First-principles data

Rh2Pt2Cu [#12] | r2SCAN | bulk modulus K: 253 GPa
Ba2B2O5 [#71] | r2SCAN | c-axis hole mass mh,c: 1.2 m₀ | b-axis hole mass mh,b: 1.8 m₀ | hole effective mass along the a axis: 7.7 m₀
C32H24N6O2 [#2] | r2SCAN+rVV10 | volume per atom: 9.2 A^3/atom
In2O(TeO3)2 [C2/c] | r2SCAN shifted to the HSE06 gap | nb(589 nm): 2.04 | refractive index at 589 nm at 18° to the c axis: 2.04 | refractive index at 589 nm for light polarized at 43° to a: 2.06
Ni3Mn3S8 [R-3m] | r2SCAN | shear elastic modulus: 40.0 GPa | tensile modulus: 102 GPa | Poisson's ratio: 0.27 | calculated density: 4.41 g/cm^3 | hydrostatic bulk modulus: 73.6 GPa | Ranganathan–Ostoja-Starzewski anisotropy index: 0.21
CuPdSbSe3 [#19] | r2SCAN | distance to the convex hull: 0.0 meV per atom | crystal binding energy relative to isolated atoms: 3.35 eV atom⁻¹ | calculated density: 6.38 g/cm^3 | formation energy per atom including spin-orbit coupling: -0.327 eV atom⁻¹
Hf3CuO [#63] | r2SCAN | formation enthalpy: -1.21 eV atom⁻¹
Ca2Ag3Sn2 [#12] | r2SCAN | imaginary part of the interband dielectric function at 3 eV: 10 | imaginary part of the interband dielectric function at 5 eV: 5.1
RbAsTe2 [#1] | r2SCAN+rVV10 | formation enthalpy: -0.49 eV atom⁻¹
RbVF3 [Pm-3m] | r2SCAN+U | B/G ratio: 1.83 | longitudinal speed of sound: 5.45 km s⁻¹ | vt: 3.06 km s⁻¹ | Debye velocity: 3.41 km s⁻¹ | θ_Debye: 415 K | κph,min: 1.1 W m-1 K-1
C2H5AgN2O5 [#4] | r2SCAN+rVV10 | N 2p PDOS per atom integrated over occupied states: 2.8 | N 2p-band center vs. VBM (occupied states): -8.19 eV | H 1s PDOS per atom integrated over occupied states: 0.5 | H 1s-band center vs. VBM (occupied states): -7.07 eV
ScPt2Au [#139] | r2SCAN | density of states at the Fermi level with spin-orbit coupling: 0.34 per eV per atom
Sc3ZrIr4 [#166] | r2SCAN | density of states at the Fermi level: 0.44 per eV per atom
HoCo3B2 [#191] | r2SCAN | total magnetization excluding 4f moments: 0.00 μB per formula unit
MgAgBi [R3m] | r2SCAN+rVV10 | formation enthalpy: -0.08 eV atom⁻¹
Ni2Ru4Pt3 [#12] | r2SCAN | reflectivity for light of wavelength 450 nm: 76 % | reflectivity for light of wavelength 550 nm: 77 % | reflectivity for light of wavelength 633 nm: 78 % | reflectivity for light of wavelength 650 nm: 79 %